Task: estimate the DFT (PBE) result for the neutral carbon vacancy in CrNbC2 (#166) (supercell size: 28 atoms).
Answer: mean density of states in a window of roughly ±0.4 eV centred on E_F 0.572 states/eV per atom, spin polarisation near the Fermi level 31.70 %, total spin magnetic moment of the cell 10.33 μ_B and maximum site-projected spin moment 1.778 μ_B

Q: What does DFT (PBE) give for the L12-ordered CoPd3(111) surface (6.7 Å thick film)?
A: The WF is 4.96 eV.

Q: What does PET-OMat-S (machine-learned potential) give for Ag5NiSn2 (#25)?
A: The volume is 18.3 A^3/atom.

Q: What does HSE06+D3(BJ) give for the Al2NP(11-20) surface (#160) (8.6 Å thick film)?
A: The computed E_g is 1.43 eV.

Q: What does rSCAN give for the CuGaTe2(11-20) surface (#166) (6.0 Å thick film) (remark: doubtful: it includes the strain energy of another functional's geometry)?
A: The surface energy is 0.45 J/m2.

Task: estimate the DFT (PBEsol) result for Y2Sc2AlN5 (#8).
Answer: formation energy from the elements -1.69 eV per atom

Task: estimate the SevenNet-l3i5 (machine-learned potential) result for the neutral indium vacancy (site 1 of 3) in ordered In0.75Ga0.25N (#156) (32 atoms per supercell, pure elements as reference).
Answer: E_form 6.11 eV

Task: estimate the optB88-vdW result for ordered AgCuZn0.25Cd0.75 (#25) (remark: doubtful: it includes the strain energy of another functional's geometry).
Answer: formation energy from the elements 0.09 eV per atom

Q: What does HSE06 hybrid DFT give for the (010) surface of Hg2ZnSTe2 (Imm2) (8.8 Å film)?
A: The conduction band minimum below the vacuum level is 4.01 eV.

Task: estimate the DFT (PBE) result for the HfO2(001) surface (#61) (15.3 Å thick film).
Answer: ⟨d_NN⟩ 2.067 Å, film thickness measured between the outermost atomic centers 14.48 Å and min. internuclear distance 1.965 Å

Q: What does DFT (PBEsol) give for the TiSe(10-10) surface (#194) (5.8 Å thick film)?
A: The ⟨d_NN⟩ is 2.530 Å, the film thickness measured between the outermost atomic centers is 4.879 Å and the min. internuclear distance is 2.516 Å.

Task: estimate the r2SCAN meta-GGA result for InGaAsBi (#160).
Answer: volume 30.2 A^3/atom